DFT results

Compound & System & Method & Remark & 0 K thermochemical threshold energy [eV] \\
\hline
the gas-phase ion-pair formation e⁻ + WF2Cl3 → WFCl3⁺ + F⁻ + e⁻ & - & ωB97M-V//ωB97X-D3(BJ) & not checked against measurements & 9.50 \\
gas-phase dissociative ionization e⁻ + 1-C6H12 → CH2CHCH2CH2CH2⁺ (rearranged) + CH3 + 2 e⁻ & parent molecule: 1-hexene & ωB97M-V//ωB97X-D3(BJ) & - & 10.49 \\
dissociative ionization of gaseous C5F12 by electron impact to give rearranged CF3CF2CFCF2CF3⁺, neutral F and 2 outgoing electrons & parent molecule: perfluoropentane & PBE0-D3(BJ)//ωB97X-D3(BJ) & - & 14.01 \\
the gas-phase dissociative ionization e⁻ + GaCl3(PMe3) → GaCl2(PMe3)⁺ + Cl + 2 e⁻ & - & ωB97M-V//ωB97X-D3(BJ) & not checked against measurements & 10.47 \\